DFT results

At the HSE06 level, ordered Cs₀.₂₅Rb₀.₇₅GdS₂ (space group R3̄m, No. 166) shows an electron effective mass of 0.52 m_e.

According to OFR2, FeAu (space group R-3m) (spins ferromagnetic) has a formation energy of 0.3 eV/atom.

According to r2SCAN, La₂NiGa₁₀ (space group I4/mmm, No. 139) has a mean atomic volume of 19 Å^3/atom.

At the HSEsol level, Pd₃Sn (space group Fm3̄m, No. 225) shows a calculated E_gap of 0.0 eV.

According to r2SCAN, SnGe3C10 (space group R3m) has a formation energy of 0.8 eV/atom.

According to PBEsol, Sr₂PbSb₂ (space group Cmc2₁, No. 36) has a wavenumber of the lowest-lying optical phonon at the Brillouin zone centre (negative if imaginary) of 36.85 cm⁻¹.

At the r²SCAN+D3(BJ) level, C₁₀H₁₂O₈ (space group P1̄, No. 2) (at 4.5 gigapascals) (remark: without LO-TO splitting) shows a maximum zone-center phonon frequency (no LO-TO splitting) of 3256 cm⁻¹.

At the r2SCAN level, Sc5As4Te (space group Immm) shows a mean atomic volume of 22 Å^3/atom.

At the PBEsol level, Co₂Pd₅Cu (space group I4/mmm, No. 139) shows a mean atomic volume of 13 Å^3/atom.

According to WC, an atomically thin sheet of CdSn₅O₆ (biaxial in-plane strain ε = +0.8%) (remark: doubtful) has an EA of 3.1 eV.

At the PBEsol level, W4Ru2CoCu (space group Amm2) shows a mean atomic volume of 14 Å^3/atom.

At the evGW@r²SCAN level, ordered In₀.₄Al₀.₆P₀.₂As₀.₈ (space group Imm2, No. 44) (+3% equibiaxial strain in (001)) shows a calculated E_gap of 1.8 eV.

At the HSE06 level, MgYPd (space group P-62m) shows a mean density of states in a window of roughly ±0.2 eV centred on EF of 0.577 states/eV per atom.

According to PBEsol, HfAu₄ (space group I4/mmm, No. 139) has a mean atomic volume of 18 Å^3/atom.

According to PBEsol, RbNa₂Bi (space group Fm3̄m, No. 225) has a formation energy of -0.4 eV/atom.

At the PBEsol level, NiCu₇ (space group I4/mmm, No. 139) (remark: without LO-TO splitting) shows a maximum zone-center phonon frequency (no LO-TO splitting) of 269 cm⁻¹.

At the HSE06 level, ordered BiSbSe₁.₅Te₁.₅ (space group Pm, No. 6) shows a calculated E_gap of 0.0 eV.

At the PBEsol level, K₂TlAs (space group Amm2, No. 38) shows a wavenumber of the lowest-lying optical phonon at the Brillouin zone centre (negative if imaginary) of 46.20 cm⁻¹.

At the PBEsol+D3 level, silver orthothiophosphate (space group I4̄2m, No. 121) (-1% equibiaxial strain in (001)) shows an elastic strain energy of 0.567 meV atom⁻¹ and a direction-averaged in-plane stress σip (positive for tension) of -0.452 GPa.

According to r2SCAN, strontium metatantalate (space group C2/m, No. 12) (+0.5% equibiaxial strain in (100)) (remark: doubtful) has a mh* (harmonic average over directions) of 1.284 m_e.

According to MS1, Co₄Ni₃Ga (space group I4/mmm, No. 139) (+1% equibiaxial strain in (001)) has a magnetic moment per atom of 1.1 μ_B/atom.

At the PET-OMat-S (machine-learned potential) level, CuNi₂AuIn₂ (space group Cmmm, No. 65) shows a mean atomic volume of 18 Å^3/atom.

According to PET-OMat-S (machine-learned potential), VFeCoRh (space group Pmmm, No. 47) has an incompressibility of 157 GPa.

According to HSE06, Ca4Ti3O10 (space group I4/mmm) (at 5 GPa) has a calculated direct gap Eg,dir of 3.889 eV.

At the MEAM (force field) level, MnFe₂Co₂ (space group Fmm2, No. 42) ([010], [001] shear strain component = +3.38%) shows an elastic strain energy of 0.882 meV atom⁻¹ and a shear stress σs of 0.718 GPa.

According to PET-OMat-S (machine-learned potential), antiperovskite FeCo₃N (under uniaxial strain of +2.4% in the [110] direction, other dimensions fixed) has an elastic strain energy of 5.404 meV atom⁻¹ and an applied uniaxial stress (σ > 0 for tension) of 6.793 GPa.

According to PBEsol+D3, AgBiS2 (space group R-3m) (remark: doubtful: it includes the strain energy of another functional's geometry) has a formation energy of -0.4 eV/atom. In experiments on AgBiS2 (phase not stated), the formation enthalpy is -118.6 kJ/mol (298 K, EMF).

At the WC level, NaLaTa₂O₆ (space group Fm3̄m, No. 225) shows a mean density of states in a window of roughly ±0.2 eV centred on EF of 0.281 states/eV per atom.

At the rVV10 level, C₆H₁₄AgN₄O₁₂ (space group P1̄, No. 2) shows a mean atomic volume of 9 Å^3/atom.

At the MS-B86bl level, Mg₃Sc₄Al (space group P4/mmm, No. 123) shows a formation energy of -0.2 eV/atom.

At the GLLB-SC level, anti-K2NiF4-type Ca₄Bi₂O shows an electron effective mass of 0.26 m_e.

At the SevenNet-l3i5 (machine-learned potential) level, NbVInC (space group P-3m1) shows an arithmetic mean of the Voigt and Reuss shear moduli of 62.58 GPa, a Young's modulus (Voigt–Reuss–Hill average) of 167.1 GPa, a single-crystal elastic constant C11 of 250.1 GPa, a single-crystal elastic constant C12 of 116.7 GPa, a single-crystal elastic constant C13 of 131.9 GPa and a single-crystal elastic constant C33 of 260.4 GPa.